Simulation summary

compound	space group	functional	remark	energy of formation [eV per atom]
PtTa2Se6	C2/m, monoclinic	HSE06+D3(BJ)	doubtful: it includes the strain energy of another functional's geometry	-0.8
MnFe4Co6Ge	Imm2	DFT-r2SCAN	-	-0.2
Hf4Zr2TiN7	R3m	DFT-r2SCAN	-	-1.9
ScTaC2	Pmmn	revTPSS	doubtful: it includes the strain energy of another functional's geometry	-0.8
La8AuZn2	C2/m, monoclinic	DFT-HSE06	doubtful: it includes the strain energy of another functional's geometry	-0.3
Ag3PTe4	Pmn21, orthorhombic	DFT-HSE06	-	-0.1
ordered Mo0.5W1.5OsTe4	P1, triclinic	DFT-r2SCAN	-	-0.2
CuGaSi2O6	R3, rhombohedral	DFT-PBEsol	-	-2.1
ordered ScP0.5As0.5	P63/mmc, hexagonal	DFT-PBEsol	-	-1.4
SrScAgTe3	Cmcm, orthorhombic	DFT-r2SCAN	-	-1.3
Ge3Si2C	I-4m2	DFT-HSE06	doubtful: it includes the strain energy of another functional's geometry	0.4
LaNiAgSi2	P4/nmm, tetragonal	DFT-r2SCAN	-	-0.7
Au6MgCu7	Amm2, orthorhombic	DFT-HSE06	doubtful: it includes the strain energy of another functional's geometry	-0.1
AgAuAl2	P-1, triclinic	DFT (LDA)	doubtful: it includes the strain energy of another functional's geometry	-0.3
ordered CuGa0.75Al0.25O2	P-3m1, trigonal	DFT-r2SCAN	-	-1.7
Au5Ag4Zn	P4/mmm	DFT-r2SCAN	-	-0.1